Computed values

gaseous CrMe2 (name: dimethylchromium) was studied in ωB97X-D3(BJ), where its r(Cr-C) (center to ligand) equals 2.036 Å and its θ_C-Cr-C equals 116 deg.